W(CO)6 adsorbed on the amorphous SiO2 surface carrying 4.1 OH per square nanometre, molecularly adsorbed at 0.69 per nm² by HSE06-D3//r²SCAN+rVV10 (remark: the same calculation in r2SCAN+rVV10 missed its lab check; one small patch, and a learned potential made the glass; the surface is metastable, as it has a lower form) -> E_slab+ads − E_slab − E_ads,free -0.91 eV
a-InGaZnO4 cooled at a rate of 3 × 10¹² K/s, In atom (bonded to 6 O; 3.90 Å from the defect) (the higher in coupling of 2 such) at an O vacancy holding one H (charge -1; as H on metal; the missing O was bonded to 1 In, 1 Ga and 1 Zn; nearest metals In at 1.7 Å, Ga at 1.8 Å, Zn at 2.1 Å, Zn at 2.8 Å and Ga at 3.1 Å) by r2SCAN (remark: such values missed their lab check, which had only other elements; a learned potential made the glass; metals trap two of the electrons, and in HSE06 such forms are almost never as stable as charge +1) -> ¹¹⁵In nuclear quadrupole coupling constant (C_Q) 223 MHz, η_Q 0.86
the gas-phase abstraction WF6 + SiH3 → WF5 + SiH3F by PBE0-D3(BJ)//ωB97X-D3(BJ) (remark: the same calculation in ωB97M-V missed its lab check on activation energies; strong spin-orbit coupling is left out) -> activation enthalpy ΔH‡ at 298 K for the doublet pathway from isolated reactants 20.1 kJ/mol
BO* dissociation to B* and O* on the Al/Co-terminated CoAl(110) surface by optB88-vdW//rev-vdW-DF2 (remark: the same calculation in rev-vdW-DF2 missed its lab check) -> forward barrier E_a,fwd, referenced to the adsorbed reactant 1.45 eV
cubic diamond (C), Au substitutional, charge state -1, 2 unpaired electrons by HSE06 (remark: rough, as its spin state depends on the k-points) -> shortest Au–C interatomic distance 1.88 Å, Au–C stretching force constant for the nearest C atom 29.8 eV/Å², 2nd to 4th shortest Au–C interatomic distance 1.90 Å, bond-stretching force constant between gold and each of its 2nd to 4th closest carbon atoms 25.4 eV/Å²
diamond cubic Si (Fd-3m), Hf interstitial defect, charge 0, spin 1, about C3v symmetry, nucleus: Si with 4 Si at 2.33 to 2.48 Å and 1 Hf at 2.82 Å, 2.82 Å from the atom with the most spin, mean of 3 alike by PBEsol on HSE06 geometries (remark: the ground state is unsure; sensitive to the k-mesh; the isotropic part lacks core polarization) -> isotropic ²⁹Si hyperfine parameter A_iso 0.96 MHz, anisotropic ²⁹Si hyperfine constant b (A∥ = a + 2b) -1.51 MHz
elementary step Rh(C2H5)Cl2* + * → Rh(C2H4)Cl2* + H* on Rh(111) by rev-vdW-DF2 (remark: this method missed its lab check) -> forward barrier E_a,fwd, referenced to the adsorbed reactant 0.58 eV
BN (F-43m), In on B's site at the intrinsic stacking fault on (111), charge 0 by PBEsol on r²SCAN geometries (remark: not checked against measurements) -> segregation energy at the site closest to the fault plane (negative = bound) -0.527 eV
the reaction CH2CHCCH* + O* → CHCHCCH* + OH* on Ir(211) by rev-vdW-DF2 (remark: this method missed its lab check) -> reaction barrier referenced to the separately adsorbed reactants 1.56 eV
isolated system of one neutral cadmium atom and one neutral tantalum atom, lowest electronic state found, unrestricted calculation by scalar-relativistic CCSD(T) (remark: unlike r2SCAN's) -> net number of unpaired spins at a separation of 2.2 Å 3, net number of unpaired spins at a separation of 2.4 Å 3, net number of unpaired spins at a separation of 2.6 Å 3, net number of unpaired spins at a separation of 2.8 Å 3
substitutional B on Si sites at the (114)[1-10] symmetric tilt grain boundary of C11b-WSi2, substituted for Si where the boundary is most open, one solute atom per 0.82 nm² of grain boundary by r2SCAN (remark: not checked against measurements) -> energy of the segregated solute minus that of the solute on a substitutional site in bulk WSi2 -1.05 eV
HI(a) → H(a) + I(a) dissociation step on the Si-terminated NiSi2(111) facet by harmonic transition-state theory on rev-vdW-DF2 (remark: this method missed its lab check on barriers) -> log10 of the forward rate coefficient in s⁻¹ at 200 °C 11.5, log10 of the forward rate coefficient in s⁻¹ at 300 °C 11.6, log10 of the forward rate coefficient in s⁻¹ at 400 °C 11.8, log10 of the reverse reaction rate per site in s⁻¹ at unit coverages and 300 °C 0.5, log10 of the reaction probability per incident gas molecule at 300 °C -0.8
additional N atom in a-Ti42Si8N50, one cell, most stable site, distances to neighboring Ti atoms 2.00, 2.02, 2.05 and 2.12 Å, without ZPE correction by PBEsol on rescaled r²SCAN geometries (remark: not checked against measurements; the glass itself settled at a site, which makes this unsure; a most stable site has a host atom moved to another place, and a lower one may have been missed; a learned potential made the glass) -> E_sol (most stable site, per atom, vs. N2 gas) -2.14 eV
oxidation of the Ga–As bond in the GaAs cluster model Ga(OH)2(H2O)-AsH2 by H2O2 in aqueous solution, stepwise oxidative pathway, 1 M etchant, 3 added explicit waters by LC-ωPBE-D3(BJ)/SMD//B3LYP-D4 (remark: this method missed its lab check; includes the metal's uptake of water; the metal may hold too few waters) -> ΔG of the reactant complex vs. separated reactants (25 °C) -3.2 kJ/mol, Gibbs energy of the first transition state relative to the separated reactants (As-O forms, O-O breaks and 2 H transfers, 25 °C) 132.2 kJ/mol, Gibbs energy of the first intermediate relative to the separated reactants (with the bond whole and no new group other than water on the metal after the oxidant has split, 25 °C) -263.2 kJ/mol, TS2 free energy vs. free reactants (2 H transfers, 25 °C) -264.0 kJ/mol, Gibbs energy of the second intermediate relative to the separated reactants (with the bond whole and no new group other than water on the metal after the oxidant has split, 25 °C) -287.8 kJ/mol, Gibbs energy of the third transition state relative to the separated reactants (Ga-O forms and Ga-As breaks, 25 °C) -261.8 kJ/mol
CF adsorbed on a free monolayer of MoS2, coverage 0.72 per nm², intact by r²SCAN+rVV10 -> adsorbate net charge from Bader analysis -0.16 e, shift in the local vacuum level above the surface upon adsorption 0.22 eV, adsorbate spin magnetic moment from Hirshfeld partitioning (absolute value) 0.63 μB
Ca-substituted polar orthorhombic Hf0.5Zr0.5O2 with Ca on 3.12% of cation sites and 1.56% of the O sites vacant to compensate it, (001) thin film, in-plane biaxial strain +3%, one Zr16Hf15CaO63 quasirandom supercell, homogeneous ferroelectric switching with the path passing through the tetragonal polymorph by PBEsol (remark: not checked against measurements; the tetragonal structure is no minimum here, so the path may pass by others) -> relative energy of the reversed state (initial state = 0, dopants not redistributed) 9.9 meV per formula unit, c-axis spontaneous polarization, half the polarization change on switching 37.9 μC cm⁻²